| compound | space group | theory | remark | highest optical phonon frequency at Γ [cm-1] |
|---|---|---|---|---|
| MgLaNiAl | Cmc21 | SevenNet-l3i5 (machine-learned potential) | without LO-TO splitting | 254 |